Calculated properties

[PBEsol] BaMnPb2 (I4/mmm, #139): density of states within about 0.2 eV of the Fermi level = 0.755 states/eV per atom, largest spin moment on one atom = 3.594 μB
[optB86b-vdW] ThTc2Si2 (I4/mmm, #139): density of states within about 0.2 eV of the Fermi level = 0.990 states/eV per atom
[PBEsol] ordered TiSi0.5Ge0.5 (P-6m2, #187), -0.8% biaxial strain in the (0001) plane (remark: doubtful): density of states within about 0.2 eV of the Fermi level = 0.527 states/eV per atom
[RPBE] MnSnSe3 (R3, #146), no spin: density of states within about 0.2 eV of the Fermi level = 0.708 states/eV per atom
[WC] WP (P63/mmc, #194), at 10 GPa: density of states within about 0.2 eV of the Fermi level = 0.366 states/eV per atom
[r2SCAN] SrLaNi2S6 (Fm-3m): density of states within about 0.2 eV of the Fermi level = 0.594 states/eV per atom
[r2SCAN] Nb3Ta3PtAl (R3, #146), on the lattice of Nb3Mo3PtAl: density of states within about 0.2 eV of the Fermi level = 1.178 states/eV per atom
[PBEsol] CuO (P42/mmc, #131), -3% biaxial strain in the (001) plane: density of states within about 0.2 eV of the Fermi level = 0.570 states/eV per atom, mean Fermi velocity = 2.936 10⁵ m/s